| formula | symmetry | theory | formation enthalpy [eV per atom] |
|---|---|---|---|
| Cu2 Ge1 Hg1 Se3 Te1 | No. 8 | r²SCAN+rVV10 | -0.24 |